DFT results

| Formula | Space group | Case | Theory | Remark | Result |
|---|---|---|---|---|---|
| AlGa2Te3 | C2/m, No. 12 | - | r2SCAN | - | K0 15 GPa |
| Co7Nb8O48ScSr16(111) surface | Fm-3m, No. 225 | without spin polarization | r2SCAN | - | surface energy σ 1.74 J m-2 |
| ordered Ta0.1875Nb0.8125(031) surface | Amm2, No. 38 | - | r2SCAN | - | surface energy σ 2.44 J m-2 |
| O4Sn2Ti | P42/mbc, No. 135 | - | r2SCAN | - | formation energy from the elements -2.21 eV per atom |
| ordered CdTe0.25Se0.75 | Pmm2, No. 25 | Cu substituting for Cd | the study of a defect (r2SCAN+rVV10, along one configuration coordinate) | - | defect emission linewidth (FWHM) at T = 300 K 0.20 eV |
| hcp scandium(10-10) surface | - | - | r2SCAN | on (10−10) | H2O dissociation barrier relative to the adsorbed molecule at the r2SCAN level 0.11 eV; DFT-r2SCAN transition-state energy for bond cleavage in H2O -0.976 eV; r²SCAN co-adsorption energy of adjacent H2O fragments -4.22 eV |
| ordered Mg0.5Zn0.5Te0.5Se0.5 | I212121, No. 24 | - | HSE06 | - | calculated band-gap energy 2.43 eV |
| B2LaPt6 | P6/mmm, No. 191 | - | r2SCAN | - | magnetization M 0.00 μB/atom |